Formula  Space group  Theory  Result
ordered Hf₀.₅Zr₀.₂₅Ti₀.₂₅O₂  P-42m  SevenNet-l3i5+D3(BJ) (machine-learned potential)  V/N 10.8 Å^3/atom
B1 In1 N2  P3m1  LDA  calculated energy gap 0.79 eV